[SevenNet-l3i5 (machine-learned potential)] BaCaAg2TeSF2 in Imm2: mean atomic volume = 21.8 Å³/atom
[PBEsol] (100) Ag2SiSe3 surface in Cmc21, 12.0 Å film: electron affinity (EA) = 4.19 eV
[PBEsol] LaNa2SbTe4 in P2/m (remark: doubtful): electron effective mass = 0.23 m₀
[r2SCAN] Ti4CuAl in P4/mmm, neutral Ti-on-Cu antisite, 24-atom cell: mean radial shift ⟨Δr⟩ of the defect's first neighbours (negative if inward) = 0.026 angstrom, largest host-atom relaxation distance = 0.057 angstrom
[r2SCAN] Sc3Ti3Zn7 in R3m: electronic density of states near the Fermi level (within about 0.4 eV) = 0.863 states/eV per atom, spin polarization ratio near the Fermi energy = 1.61 %, largest single-site spin moment (m_max) = 1.634 Bohr magnetons
[r2SCAN] Ta4N5 in I4/m, (100) surface, 10.2 Å film: ⟨dNN⟩ = 2.046 angstrom, slab thickness between the outermost nuclei = 9.654 angstrom, minimum interatomic distance = 1.931 angstrom
[r²SCAN+SOC] hexagonal zirconium(II) oxide, Zr-site Y (Y_Zr) (6-fold site), 1 in 18: electronic density of states near the Fermi level (within about 0.4 eV) = 0.132 states/eV per atom
[PET-OMat-S (machine-learned potential)] Zr8C3N2 in C2/m (remark: without LO-TO splitting): highest Γ-point phonon frequency = 607 cm^-1
[PBEsol] (110) Zn13Ni surface in C2/m, 12.0 Å film: electronic density of states near the Fermi level (within about 0.2 eV) = 0.274 states/eV per atom
[r²SCAN+rVV10] L11 PtCu in R-3m: electronic density of states near the Fermi level (within about 0.4 eV) = 0.490 states/eV per atom
[TM] (010) Pt5Mo surface in Cmmm, 11.8 Å film: work function = 5.20 eV
[r²SCAN+D3(BJ)] In3GaSe4 in P3m1, I substituting for Se (site 2 of 4), 25% I (remark: doubtful: the cells may differ in a second way, such as a distortion that only some of them made, so their differences needn't come from the stated change): cell parameter a = 3.976 angstrom, unit-cell parameter c = 17.40 angstrom, mean dopant-site bond length (CN = 3) = 3.068 angstrom, atomic volume change ΔΩ/Ω0 = 3.870 %
[LDA] Al5AsSb4 in I-4, Sb-site P (P_Sb), 1 in 16 (remark: doubtful: it includes the strain energy of another functional's geometry): energy of substitution = -0.61 eV
[HSE06] elemental silicon in P2221, As at a substitutional site (As_Si) (site 7 of 7), 1 in 36 (remark: doubtful: it includes the strain energy of another functional's geometry): energy of substitution = 0.70 eV
[PET-OMat-S (machine-learned potential)] (110) BiGaPt2Zr2 surface in I-42d, 4.5 Å film: surface energy γ = 1.31 J/m^2
[PBEsol] AlGaIn4Sb6 in Pmm2, In-site Pb (Pb_In) (site 2 of 4), 1 in 8: electronic density of states near the Fermi level (within about 0.4 eV) = 0.428 states/eV per atom
[HSE06+D3] ZnYPS in R-3m, 2D form, 2 layers: ⟨dNN⟩ = 2.516 angstrom, distance between the outermost atomic planes = 22.00 angstrom, avg. interlayer spacing = 12.55 angstrom
[PBEsol] SnCd3Se4 in P4/mmm: electronic density of states near the Fermi level (within about 0.4 eV) = 0.172 states/eV per atom
[PBEsol] (11-20) Al2CoTi surface in R-3m, 5.5 Å film: calculated band gap = 0.00 eV
[PBEsol] AlCuIrRu in P4mm, Cu-site Ag (Ag_Cu), 1 in 8: electronic density of states near the Fermi level (within about 0.4 eV) = 0.714 states/eV per atom
[mTASK] Al3Zn3As2PS3 in Cm: electron effective mass = 0.26 m₀
[mBJ] Hf2SnGeO8 in Cmm2: calculated maximum gap around the Fermi energy = 4.356 eV, calculated ε(lowest unoccupied) − ε(highest occupied) = 4.356 eV
[PBEsol] Pd2Pt5Y in Pbam, Pd-site Li (Li_Pd), 1 in 8: electronic density of states near the Fermi level (within about 0.4 eV) = 0.949 states/eV per atom
[r2SCAN] Sn3Rh5 in Cmmm: cell parameter a = 7.337 angstrom, b = 8.414 angstrom, unit-cell parameter c = 4.139 angstrom